Calculated properties

r²SCAN+rVV10 run on (-201)-oriented freestanding β-Ga2O3 (C2/m) film 6 cation layers thick, Miller indices referred to a 12.2 × 3.0 × 5.8 Å cell, 2×1 surface cell, 2 HF adsorbed per 45 Å² cell on each surface (remark: not checked against measurements) finished: layer-resolved ECoN averaged over both slab faces, cation layer 1 from the surface = 5.2, layer-resolved ECoN averaged over both slab faces, cation layer 2 from the surface = 4.8, layer-resolved ECoN averaged over both slab faces, cation layer 3 from the surface = 4.9
DD-PBE0 on r²SCAN geometries run on La atom inserted into amorphous Al2SiO5, mean over the most stable site of each cell (remark: not checked against measurements; a learned potential made the glass; a charge between them is left out, as it didn't stay on the guest) finished: (+3/+1) thermodynamic transition level above the valence band edge = 5.47 eV
LC-ωPBE-D3(BJ)/SMD//B3LYP-D4 with no outer waters run on aqueous conversion of [Ge(C2H2O3)(OH)2(H2O)] (trigonal bipyramidal, singlet, ligand bound by 1 alcohol O and 1 carboxyl O) to [Ge(C2H3O3)(OH)3] (tetrahedral, singlet, ligand bound by 1 alcohol O, protonated at carboxyl O), balanced by liquid water; ligand, in any protonation state: glycolate (remark: not checked against measurements) finished: standard free energy change ΔG° at 25 °C = 7.1 kJ/mol
ωB97X-D3(BJ) run on gaseous SiCl3(OMe), name: trichloro(methoxy)silane finished: largest angle subtended at Si by Cl and O = 111 degrees
ωB97M-V//r²SCAN+rVV10 run on amorphous HfF4, reaction Hf(acac)* + F* + Sn(acac)2(g) → Hf(acac)2* + SnF(acac)(g) at a top Hf atom (originally bonded to 6 F), 1.39 nm² cell (remark: not checked against measurements; a state may be metastable; one site of one small amorphous model) finished: reaction energy for uptake of the ligand = -0.64 eV
PBE0-D3(BJ) on r²SCAN+rVV10 geometries run on a-GeS2, one H2 molecule, bottleneck geometry for a single cell: centre to nearest atom of the empty glass 2.37 Å, ring composition 9 Ge and 8 S, shortest guest–glass separation H···S 2.49 Å (remark: not checked against measurements; a learned potential made the glass; the top is approximate, as no saddle converged) finished: gas permeation barrier, taken as the maximum insertion energy along the easiest path through the glass with respect to the free gas = 0.23 eV, overall diffusion barrier along the optimal minimum-energy path (MEP) through the glass, referenced to the lowest-energy site = 0.36 eV
r²SCAN+rVV10 run on Cu(111) with adsorbed XeF2 and no other surface species or termination layer, coverage 1.14 per nm², reacted: split into Xe (unbound) and 2 × F (on Cu), 2 Xe-F bonds opened finished: nonlocal correlation contribution to the adsorption energy (dispersion) = -0.30 eV
transition-state theory on rev-vdW-DF2//r²SCAN+rVV10 run on amorphous Si3N4 with 4.3 NH2 and 4.3 NH per nm², reaction NH2* + aniline → NHPh* + NH3 (surface group's replacement), 1.16 nm² cell (remark: not checked against measurements; a lower path may exist; its edge-sharing tetrahedra may be unusually reactive; one patch of a glass that a learned potential made) finished: lg(k/s⁻¹) for passage over the barrier from the adsorbed state at 100 °C = -9.1, lg(k/s⁻¹) for passage over the barrier from the adsorbed state at 200 °C = -4.4, lg(k/s⁻¹) for passage over the barrier from the adsorbed state at 300 °C = -1.4, lg(k/s⁻¹) for passage over the barrier from the adsorbed state at 400 °C = 0.7
r²SCAN+rVV10 run on adsorbed H2O2 on clean TiN(100), non-dissociative adsorption, θ = 0.86 nm⁻² (remark: at best metastable, as a reacted form is lower in r2SCAN+rVV10) finished: deformation energy of the surface = 0.05 eV, adsorbate deformation energy = 0.04 eV, interaction energy of the strained adsorbate and surface in the distortion/interaction analysis = -1.06 eV, nonlocal correlation contribution to the adsorption energy (dispersion) = -0.18 eV, change in zero-point energy upon adsorption = 0.05 eV, highest harmonic wavenumber of the adsorbate = 3654 cm⁻¹
ωB97M-V//PBE0-D3(BJ) run on gas-phase reaction Al(CH3CH(CH2)CH3)2(CH3) → AlH(CH3CH(CH2)CH3)(CH3) + CH3C(CH2)CH3 (remark: this method missed its lab check) finished: reaction enthalpy at 298 K = 105.4 kJ/mol
PBEsol ΔSCF on r²SCAN+rVV10 geometries run on hydroxylated monoclinic HfO2(-111), with 2.3 terminal OH and 2.3 bridging OH per nm², Ti atom (in C9H21O3Ti; bonded to 3 O, and to 2 O of the surface) of the adsorbed product of the step O-H* + Ti(OiPr)4 → O-Ti(OiPr)3* + iPrOH, coverage 0.76 per nm² (remark: its lab check passed, but had no case like this; its calibration, in a metal, may not carry over; the product may have lower forms; less sure for a transition metal in a compound) finished: Ti 2p3/2 core-electron binding energy (CEBE) from the adsorbate-free substrate's vacuum level on a scale anchored to one measured line = 462.09 eV
DFT (r2SCAN) run on InP (F-43m), at a constant hydrostatic tensile stress of 2 GPa finished: cell length a = 5.968 Å [experiment: InP (sphalerite, F-43m) at ambient pressure: a = 5.869 Å (291.15 K)]
DFT (r2SCAN) run on Ni on the Si site at the Σ11 (113)[1-10] symmetric tilt grain boundary in fluorite CoSi2, substituted for Si where the boundary is most open, one solute atom per 0.94 nm² of grain boundary (remark: not checked against measurements) finished: segregation energy relative to a substitutional site in bulk CoSi2 (negative = favorable segregation) = -0.52 eV
LAK run on AuCu3-type In3Sc, at the r2SCAN equilibrium geometry finished: average Fermi velocity = 8.86 ×10⁵ m/s
HSE06 on r²SCAN geometries run on amorphous InGaZnO4 with a low mass density of 5.24 g cm⁻³, Zn atom (bonded to 4 O; 3.10 Å from the defect) at interstitial H (charge -1; as H on metal; nearest metals Ga at 1.6 Å, Zn at 3.1 Å, Zn at 3.2 Å, Ga at 3.2 Å and Zn at 3.3 Å) (remark: such values missed their lab check; a learned potential made the glass; usually not the lowest form at this charge; the sign means little, as η is near 1) finished: ⁶⁷Zn quadrupolar coupling constant C_Q = 19.0 MHz
RPBE on rescaled r²SCAN geometries run on Al3Sc (Pm-3m), suspended (111)-oriented film, 1.18 nm in thickness,, thickness of 5 atomic planes finished: DOS at EF = 0.369 states/(eV atom)
r²SCAN + T-matrix and Boltzmann transport run on zincite (OZn), Mo dopant on a Zn site, N_defect = 1e20 cm^-3, charge state +4, free-carrier scattering omitted (remark: this method missed its lab check on dopants that give free carriers; the change in the bonds probably reaches beyond the atoms calculated; the longest shear waves are probably too slow; rough, as a distortion around the defect is nearly unstable) finished: mode-averaged phonon scattering rate at 0.5 THz due solely to defect-induced mass disorder = 0.0028 ns⁻¹, mode-averaged phonon scattering rate at 1 THz due solely to defect-induced mass disorder = 0.045 ns⁻¹
transition-state theory on optB88-vdW//r²SCAN+rVV10 run on a-SiO2 with a surface OH coverage of 4.1 per nm², reaction [C2H3O2]* + Mo(NMe2)4 → NMe2* + [C2H3O2]Mo(NMe2)3 (Mo(NMe2)4 = tetrakis(dimethylamido)molybdenum) at a full inhibitor layer of acetic acid (bound by AcOH + OH* → C2H3O2* + H2O; 3.4 per nm²), less one molecule per cell,, 10 Pa gas pressure, 1.45 nm² cell (remark: not checked against measurements; from a constrained structure, not a true saddle; one patch of a glass that a learned potential made; the slab has a lower form; with estimated vibrations) finished: log10 of the net turnover frequency in s⁻¹ at 150 °C, neglecting competing reactions = -3.6, log10 of the net turnover frequency in s⁻¹ at 250 °C, neglecting competing reactions = -3.9, log10 of the net turnover frequency in s⁻¹ at 350 °C, neglecting competing reactions = -4.0
hybrid DFT (HSE06) run on 3C-CSi, interstitial Mo atom finished: closest molybdenum–carbon distance, charge state +3 = 1.90 Å, closest molybdenum–carbon distance, charge state +2 = 2.00 Å, closest molybdenum–silicon distance, charge state +1 = 2.15 Å, closest molybdenum–silicon distance, charge state 0 = 2.13 Å
rev-vdW-DF2 run on clean Si(100)-p(2×2) with buckled dimers, band of the Si-Cl stretch of Cl bonded to Si (mixed with the motion of the slab's own bonds; one mode per cell) at the reacting site after the step MoO2Cl2 → MoO2Cl* + Cl*, simulation cell of 1.2 nm² (remark: the product may have lower forms) finished: mean internuclear distance r of the bonds taking part in the stretch = 2.091 Å
CCSD(T)//ωB97X-D3(BJ) run on dissociative electron capture by gaseous MoSCl3 to give MoSCl2 + Cl⁻ (remark: not checked against measurements; some of this molecule's thresholds have a large triples correction) finished: 0 K thermochemical threshold energy = -0.17 eV
optB88-vdW//rev-vdW-DF2 run on reaction Ru(EtCp)(dmpd)* + H* → Ru(EtCp)* + Hdmpd* on Ru(0001), Hdmpd: 2,4-dimethyl-1,3-pentadiene, dmpd: 2,4-dimethylpentadienyl (remark: this method puts whole depositions too far uphill; an adsorbed state has a lower form, perhaps behind a barrier) finished: surface reaction energy ΔE, each adsorbate in its own cell = -2.23 eV
DFT (r2SCAN) run on hexagonal GaN, complex formed by a vacant N site and a P dopant on a N site, net charge +3 e finished: Bader partial charge q on one gallium atom lying 1.6 Å from the defect center = 1.26 e, Bader partial charge q on one gallium atom lying 2.4 Å from the defect center = 1.48 e, mean QTAIM charge q(Ga) of 2 atoms 2.8 Å from the centre of the defect = 1.50 e, Bader partial charge q on one nitrogen atom lying 2.9 Å from the defect center = -1.58 e, mean QTAIM charge q(Ga) of 2 atoms 3.4 Å from the centre of the defect = 1.46 e, mean QTAIM charge q(N) of 2 atoms 3.5 Å from the centre of the defect = -1.58 e
r²SCAN-D4//ωB97X-D3(BJ) run on gas-phase dissociative electron attachment e⁻ + SeMeCl → SeMe + Cl⁻ (remark: not checked against measurements) finished: 0 K thermochemical threshold energy = -0.93 eV